DFT results

We ran HSE06 on fluorine replacing oxygen in monoclinic AgO₂Pt (space group P2/m) (Wyck. 2n, x/a = 0.41, y/b = 0.5, z/c = 0.77) and found that its transition level ε(0/+) measured from the VBM is 1.61 eV and its transition level ε(0/+) measured down from the CBM is 0.04 eV. When hexagonal Ca₅FP₃(101̄0) (space group P6₃/mcm) (P termination above Ca, from the bulk band edges) is calculated with r2SCAN, the electron affinity (EA) is 2.99 eV. We ran PBE0 on the carbon–vacancy complex (C_Si–V_Si) in α-quartz O₂Si (space group P3₂21) (remark: C_Si–v_Si(-2) has rearranged away from the named sites; the host may rearrange around C_Si–v_Si(-2); C_Si–v_Si(-2) may not be converged; C_Si–v_Si(-3) may not be converged; C_Si–v_Si can rearrange into a lower defect) and found that its transition level ε(3-/2-) measured from the VBM is 5.96 eV. We ran r2SCAN+rVV10 with HSE06 band edges on sulfur on the antimony site in triclinic RbS₂Sb (space group P1̄) (on the 2i (0.31, 0.42, 0.85) site) and found that its transition level ε(-/0) measured from the VBM is 1.08 eV and its transition level ε(-/0) measured down from the CBM is 1.62 eV. We ran r2SCAN on an isolated S solute atom in awaruite (FeNi₃) (remark: it replaces Fe; with a chemical potential of -0.51 eV for the replaced atom) and found that its ΔH_sol (elemental solute reference) is 0.68 eV. When the nitrogen–selenium complex (N_As–Se_As) in zinc-blende AsGa (space group F4̄3m) is calculated with r2SCAN, the binding energy E_b (N_As× + Se_As• ⇌ (N_As-Se_As)•, energy cost of separating the pair) is 0.03 eV. We ran HSE06 on chlorine replacing oxygen in triclinic HfO₄Ti (space group P1̄) (on the 2i (0.22, 0.08, 0.88) site) and found that its zero-phonon line energy E_ZPL for capture of a hole by the defect with charge 0 is 3.84 eV, its Franck–Condon shift for hole capture at charge 0 is 0.88 eV, its average phonon energy for hole capture in charge state 0 is 78 meV, its Huang–Rhys factor (lower bound) for hole capture in the 0 charge state is 11.2, its crossing-point barrier for nonradiative multiphonon hole capture by the center in charge state 0 is 2.49 eV and its peak emission energy E_em for hole capture at charge 0 (if radiative) is 2.96 eV. When N on O's site in CaO2 (space group C2/c) is calculated with r2SCAN with HSE06 band edges, the emission FWHM at 300 K for hole capture in charge state -1 is 0.73 eV. We ran r2SCAN on the (10-10) surface of TaMn2 (space group P63/mmc) (ending in Mn over 2 Ta) and found that its site-projected magnetic moment of the outermost Mn atoms is 3.92 μ_B. When a calcium interstitial in orthorhombic CaO₅Se₂ (space group Pbca) is calculated with HSE06 (remark: further charges may be stable), the transition level ε(+/2+) measured from the VBM is 2.21 eV, the transition level ε(+/2+) measured down from the CBM is 2.69 eV, the transition level ε(0/+) measured from the VBM is 2.74 eV and the transition level ε(0/+) measured down from the CBM is 2.16 eV. We ran r2SCAN on tetragonal SiTi₂(101) (space group I4/mcm) (Ti termination above Si) and found that its surface energy is 2.26 J m-2. When silicon replacing boron in tetragonal Ag₂AlBSe₄ (space group I4̄) is calculated with r2SCAN with HSE06 band edges, the transition level ε(-/+) measured from the VBM is 1.94 eV and the transition level ε(-/+) measured down from the CBM is 0.43 eV. We ran r2SCAN on a self-trapped hole in Pb(OH)I (space group Pnma) and found that its trapping energy E_trap is 0.36 eV, its trap level above the valence band edge is 1.36 eV, its lattice distortion energy is 1.00 eV and its hopping barrier is 0.11 eV. When orthorhombic B₃Mn₂(010) (space group Cmcm) (Mn termination above B) is calculated with r2SCAN, the outward shift δz of outer Mn atoms with respect to mid-slab is 0.01 Å. We ran r2SCAN on the (0001) surface of NiAs-type MnSb (space group P63/mmc) (ending in half a plane of Sb over Mn) and found that its site-projected magnetic moment of the outermost Mn atoms is 4.06 μ_B. We ran r2SCAN on scheelite-type YVO4 (space group I41/a) and found that its V–O nearest-neighbor distance is 1.72 Å and its Y–O nearest-neighbor distance is 2.35 Å.